titanium chromium oxide (TiCrO4) [Cmmm, no. 65], (010) facet, film 13.0 angstroms in thickness | PBE | surface energy per unit area 0.38 J/m²